Calculated properties

[GGA-PBEsol] polar orthorhombic ZrO2 (space group 29) with cation-site Sr at 3.12% and compensating O vacancies on 1.56% of the O sublattice, epitaxially strained to the (001) plane of the polar phase at -3% biaxial strain, in its own lowest-energy orientation, single Zr31SrO63 SQS (remark: not checked against measurements): energy above the polar Pca2_1 film = -57.9 meV per formula unit
[DFT-LDA] tetragonal HfO2 (P42/nmc) whose O sites are 1.56% vacant, uncompensated, epitaxially constrained to the polar phase's -2% biaxially strained (001) plane, in its own most stable orientation, Hf32O63 cell (remark: the same calculation in r2SCAN+rVV10 missed its lab check): energy above the polar Pca2_1 film = 57.2 meV per formula unit
[GGA-PBEsol] Al-doped monoclinic HfO2 (P21/c) with Al on 6.25% of cation sites and charge-compensating vacancies on 1.56% of O sites, epitaxially strained to the (001) plane of the polar phase at +2% biaxial strain, in its own lowest-energy orientation, single Hf30Al2O63 SQS (remark: not checked against measurements): energy above the polar Pca2_1 film = -86.1 meV per formula unit
[r²SCAN] antipolar orthorhombic Pbca HfO2 with a magnesium cation fraction of 3.12% and a compensating oxygen-vacancy concentration of 1.56% of O sites, epitaxially strained to the (001) plane of the polar phase at -2% biaxial strain, in its own lowest-energy orientation, single Hf31MgO63 SQS (remark: not checked against measurements): energy above the polar Pca2_1 film = -43.7 meV per formula unit